Calculated properties

GGA-PBEsol gives MoTiN2 in P3m1 a density of electronic states g(E) within roughly 0.2 eV on either side of the Fermi level of 0.435 states/eV per atom and a Fermi-surface average of v_F of 2.505 10⁵ m/s.